{"compound": "zinc blende gallium(III) arsenide", "system": "manganese dopant on a gallium site, charge 0, spin 2, about C3v symmetry, nucleus: As with 4 Ga at 2.45 to 2.46 Å, 6.2 Å from the atom with the most spin, mean of 3 alike", "method": "r2SCAN on HSE06 geometries", "quadrupole coupling eQVzz/h of ⁷⁵As [MHz]": 6.15, "net spin on the atom (in its Voronoi cell) [electrons]": -0.020}